r2SCAN predicts that an oxygen–yttrium divacancy (VO–VY) in C-type Y2O3 (q = -3, Y site (6 × O, 2.28 Å)) (remark: such values missed their lab check, which had only other elements) has an initial-state chemical shift of the Y 3d binding energy with respect to the defect-free host, averaged over 2 atoms located 2.8 Å from the center of the defect of -0.90 eV, an Y 3d binding energy shift relative to defect-free bulk in the initial-state approximation (single atom 3.1 Å from the defect centre) of -0.57 eV, an Y 3d binding energy shift relative to defect-free bulk in the initial-state approximation (single atom 3.5 Å from the defect centre) of -1.00 eV, an Y 3d binding energy shift relative to defect-free bulk in the initial-state approximation (single atom 3.7 Å from the defect centre) of -0.98 eV and an initial-state chemical shift of the Y 3d binding energy with respect to the defect-free host, averaged over 2 atoms located 4.4 Å from the center of the defect of -1.02 eV.